First-principles data

* zinc-blende gallium monoarsenide [F-43m, #216], interstitial H atom complexed with Ga on the As site, charge 0, spin 1/2, about Cs symmetry, nucleus: As with 4 Ga at 2.44 to 2.46 Å, 4.11 Å from the atom with the most spin, mean of 2 alike: DD-PBE0 on HSE06 geometries eQV_zz/h at the ⁷⁵As nucleus 11.9 MHz, ∫(ρ↑ − ρ↓) dV over the atom's Voronoi cell 0.039 electrons